[SevenNet-l3i5+D3(BJ) (machine-learned potential)] Ba2ZrSnO6 (P4/mmm): lowest optical phonon at the zone centre (negative if imaginary) = 83.24 cm⁻¹
[LDA] MgZnO2 (R-3m), (0001) in-plane biaxial strain of -1%: lowest optical phonon at the zone centre (negative if imaginary) = 176.4 cm⁻¹
[MACE-MPA-0 (machine-learned potential)] GaNbC2 (P63mc) (remark: doubtful: it relaxed to a cell whose proportions differ from the given one's by over 8%): lowest optical phonon at the zone centre (negative if imaginary) = 77.80 cm⁻¹
[LDA] rhombohedral lanthanum aluminate (R-3c), +3% (0001) biaxial strain, out-of-plane dimension fixed: lowest optical phonon at the zone centre (negative if imaginary) = 65.38 cm⁻¹
[PBE] 2H-copper scandium oxide (P63/mmc): lowest optical phonon at the zone centre (negative if imaginary) = 52.88 cm⁻¹, mean electronic relative permittivity = 5.860, long-wavelength refractive index (mean over directions) = 2.421, birefringence (extraordinary less ordinary index) = -0.154
[PBEsol] Al5PAs4 (R3m): lowest optical phonon at the zone centre (negative if imaginary) = 51.77 cm⁻¹, mean electronic relative permittivity = 9.290, long-wavelength refractive index (mean over directions) = 3.048
[PET-OMat-S (machine-learned potential)] CdZnO2 (P3m1), (0001) in-plane biaxial strain of +0.75%: lowest optical phonon at the zone centre (negative if imaginary) = 71.76 cm⁻¹
[PBEsol] beta-Si3N4 (P63/m), +2.4% biaxial strain in the (0001) plane: lowest optical phonon at the zone centre (negative if imaginary) = 187.2 cm⁻¹
[Tersoff (force field)] Ge3Si (P-4m2), uniaxial [001] strain of +1%: lowest optical phonon at the zone centre (negative if imaginary) = 170.3 cm⁻¹
[MACE-MPA-0 (machine-learned potential)] InAlSe3 (C2/m): lowest optical phonon at the zone centre (negative if imaginary) = -41.87 cm⁻¹
[PET-OMat-S (machine-learned potential)] TiSi (titanium monosilicide) (Cmmm), +4.5% (010) biaxial strain, out-of-plane dimension fixed: lowest optical phonon at the zone centre (negative if imaginary) = 115.5 cm⁻¹
[MACE-MPA-0 (machine-learned potential)] Sr2NbTiO6 (P4/mmm): lowest optical phonon at the zone centre (negative if imaginary) = -71.10 cm⁻¹
[PBEsol] nantokite (copper(I) chloride), (110) in-plane biaxial strain of +0.75%: lowest optical phonon at the zone centre (negative if imaginary) = 177.9 cm⁻¹
[PET-OMAD-S (machine-learned potential)] CSi3 (P-4m2), at 6 GPa: lowest optical phonon at the zone centre (negative if imaginary) = 214.0 cm⁻¹
[PET-OMat-S (machine-learned potential)] GeSi5 (P31m): lowest optical phonon at the zone centre (negative if imaginary) = 96.88 cm⁻¹
[PBEsol] PbCuOS (Pmmm): lowest optical phonon at the zone centre (negative if imaginary) = -148.0 cm⁻¹
[PBE] LiNbMoO6 (R3): lowest optical phonon at the zone centre (negative if imaginary) = 120.9 cm⁻¹, mean electronic relative permittivity = 5.734, long-wavelength refractive index (mean over directions) = 2.395, birefringence (extraordinary less ordinary index) = -0.135
[PBEsol] WMo2 (P-3m1), +3.6% biaxial strain in the (0001) plane, other dimensions held: lowest optical phonon at the zone centre (negative if imaginary) = 157.9 cm⁻¹
[PBEsol] ScGaGeSiO7 (P1), (001) in-plane biaxial strain of -3%: lowest optical phonon at the zone centre (negative if imaginary) = 115.2 cm⁻¹, mean electronic relative permittivity = 3.770, long-wavelength refractive index (mean over directions) = 1.942
[PBE] rutile GeO2 (P42/mnm), +2% biaxial strain in the (001) plane, other dimensions held: lowest optical phonon at the zone centre (negative if imaginary) = 163.3 cm⁻¹
[MACE-MPA-0 (machine-learned potential)] NaCu2 (Fd-3m): lowest optical phonon at the zone centre (negative if imaginary) = 113.8 cm⁻¹
[PBEsol] Bi2O2Se (bismuth oxyselenide) (I4/mmm), +1.6% (001) biaxial strain, out-of-plane dimension fixed: lowest optical phonon at the zone centre (negative if imaginary) = 16.53 cm⁻¹
[GFN1-xTB (tight binding)] GeSi3 (Fmm2), uniaxial [001] strain of -1.5%: lowest optical phonon at the zone centre (negative if imaginary) = 100.6 cm⁻¹
[MACE-MPA-0 (machine-learned potential)] ScAuTi2O6 (I-42m): lowest optical phonon at the zone centre (negative if imaginary) = -227.6 cm⁻¹